[RPBE//r2SCAN+rVV10] Si(100)-(2×1), with one H on each dimer atom, reaction Si-H* + CoCp(CO)2 → Si-Co(CO)2* + CpH (ligand exchange on a hydrogen-ended surface), 1.18 nm² cell (remark: not checked against measurements): E_ads before reaction (negative = bound) = 0.34 eV, reaction energy from separated reactants to separated products = 0.63 eV, reaction energy from separated reactants to adsorbed products, before desorption = 0.49 eV, energy required to desorb the gaseous product = 0.15 eV
[HSE06-D3(BJ)//r2SCAN+rVV10 with a ωB97M-V cluster correction] α-cristobalite SiO2(101) with 4.9 single silanols per nm², reaction O-Si(SiCl3)Cl2* + iPrOH → O-Si(SiCl3)Cl(OiPr)* + HCl (co-reactant's ligand exchange; following O-H* + Si2Cl6 → O-Si(SiCl3)Cl2* + HCl; the grafted Si is bonded to one O of the surface; SiCl3 = trichlorosilyl), 1.63 nm² cell (remark: not checked against measurements): adsorption energy E_ads of the reactant (negative = exothermic) = -0.89 eV, reaction energy from separated reactants to separated products = -0.35 eV, reaction energy from isolated reactants to adsorbed products (before desorption) = -0.81 eV, ΔE_des (gaseous product) = 0.46 eV
[HSE06-D3(BJ)//r2SCAN+rVV10 with a ωB97M-V cluster correction] β-Si3N4(0001) functionalized with 6.0 NH2 and 6.0 NH per square nanometer, reaction N-H* + SiMe2Cl2 → N-SiMe2Cl* + HCl (first ligand exchange), 1.50 nm² cell (remark: not checked against measurements): adsorption energy E_ads of the reactant (negative = exothermic) = -0.50 eV
[RPBE//r2SCAN+rVV10] H-terminated InN(0001), reaction Zn(C2H5)2(g) + H* → ZnC2H5* + C2H6(g) (exchange with a surface group; the molecule's C atom bonds to the surface group's H atom, and the rest of the molecule stays on the surface) at a surface In atom, H on three top atoms in four, 1.30 nm² cell (remark: not checked against measurements): E_ads before reaction (negative = bound) = 0.07 eV, reaction energy from separated reactants to separated products = -1.14 eV
[r2SCAN+rVV10] mono-H-terminated Ge(111), one H per top-layer Ge, etch step (*Ge)3Ge(NH2) + HCl(g) → (*Ge)2GeCl(NH2) + *GeH (HCl breaking the Ge-Ge back bond), 1.25 nm² cell (remark: not checked against measurements; a proton is already shared or passed in the adsorbed state): E_ads before reaction (negative = bound) = -0.70 eV
[HSE06-D3(BJ)//r2SCAN+rVV10] pristine MgO(100) surface, ligand transfer O* + SOF2 → O-SOF* + F*, which hands F to a top Mg atom (originally bonded to 5 O), 1.41 nm² cell (remark: not checked against measurements): E_ads before reaction (negative = bound) = -1.77 eV, reaction energy ΔE = E(product) − E(separated reactants), most favorable site found = -1.24 eV
[r2SCAN+rVV10] bare InP(111)A(2×2) slab, reaction CBr4(g) → CBr3* + Br* (dissociative adsorption; CBr3 goes to the P atom and Br to the In atom) at two bonded surface atoms (bare In and bare P), 1.80 nm² cell (remark: not checked against measurements): E_ads before reaction (negative = bound) = -0.61 eV, reaction energy ΔE, separated reactants → product = -1.35 eV
[rev-vdW-DF2//r2SCAN+rVV10] bare monoclinic HfO2(-111), ligand transfer O* + COCl2 → O-COCl* + Cl*, which hands Cl to a top Hf atom (originally bonded to 6 O), 1.31 nm² cell (remark: not checked against measurements): E_ads before reaction (negative = bound) = -0.72 eV, ΔE_rxn (separated reactants → product) = -2.49 eV, reaction energy ΔE = E(product) − E(separated reactants), most favorable site found = -2.68 eV
[r2SCAN+rVV10] unmodified anatase TiO2(101), ligand transfer O* + MoF6 → O-MoF5* + F*, which hands F to a top Ti atom (originally bonded to 5 O), 1.55 nm² cell (remark: not checked against measurements): E_ads before reaction (negative = bound) = -0.60 eV, ΔE_rxn (separated reactants → product) = -2.13 eV